First-principles data

[r²SCAN] ScTa5C6 [C2/m]: volume-normalized absorption cross section of a small nanosphere in water (400–700 nm) = 23 μm²/μm³, volume-normalized absorption cross section of a small nanosphere in water (700–1350 nm) = 6.4 μm²/μm³
[r²SCAN] LaHfCu10 [Pmmm]: volume-normalized absorption cross section of a small nanosphere in water (400–700 nm) = 23 μm²/μm³, volume-normalized absorption cross section of a small nanosphere in water (700–1350 nm) = 4.2 μm²/μm³
[r²SCAN] VWRu2 [P4/mmm]: volume-normalized absorption cross section of a small nanosphere in water (400–700 nm) = 7.2 μm²/μm³, volume-normalized absorption cross section of a small nanosphere in water (700–1350 nm) = 2.4 μm²/μm³
[r²SCAN] Cu2AlS3 [Cc]: volume-normalized absorption cross section of a small nanosphere in water (400–700 nm) = 3.2 μm²/μm³, volume-normalized absorption cross section of a small nanosphere in water (700–1350 nm) = 24 μm²/μm³
[r²SCAN] Mg2Rh4GaSi [P4/mmm]: volume-normalized absorption cross section of a small nanosphere in water (400–700 nm) = 18 μm²/μm³, volume-normalized absorption cross section of a small nanosphere in water (700–1350 nm) = 5.9 μm²/μm³
[r²SCAN] Ir4Ga8B [I41/acd]: volume-normalized absorption cross section of a small nanosphere in water (400–700 nm) = 7.7 μm²/μm³, volume-normalized absorption cross section of a small nanosphere in water (700–1350 nm) = 2.9 μm²/μm³
[r²SCAN] Mn6NiRh [P4/mmm]: volume-normalized absorption cross section of a small nanosphere in water (400–700 nm) = 11 μm²/μm³, volume-normalized absorption cross section of a small nanosphere in water (700–1350 nm) = 3.2 μm²/μm³
[r²SCAN] MgTaSn [P4/nmm]: volume-normalized absorption cross section of a small nanosphere in water (400–700 nm) = 10 μm²/μm³, volume-normalized absorption cross section of a small nanosphere in water (700–1350 nm) = 6.2 μm²/μm³
[r²SCAN] Y2Pd4GaSi3 [P-4m2]: volume-normalized absorption cross section of a small nanosphere in water (400–700 nm) = 27 μm²/μm³, volume-normalized absorption cross section of a small nanosphere in water (700–1350 nm) = 6.5 μm²/μm³
[r2SCAN+rVV10] tellurium (Te) [R-3m]: volume-normalized absorption cross section of a small nanosphere in water (400–700 nm) = 1.5 μm²/μm³, volume-normalized absorption cross section of a small nanosphere in water (700–1350 nm) = 0.24 μm²/μm³
[r²SCAN] Sc2Ir5B4 [Fmmm]: volume-normalized absorption cross section of a small nanosphere in water (400–700 nm) = 12 μm²/μm³, volume-normalized absorption cross section of a small nanosphere in water (700–1350 nm) = 4.1 μm²/μm³
[r²SCAN] CaGaAl [P63mc]: volume-normalized absorption cross section of a small nanosphere in water (400–700 nm) = 11 μm²/μm³, volume-normalized absorption cross section of a small nanosphere in water (700–1350 nm) = 1.1 μm²/μm³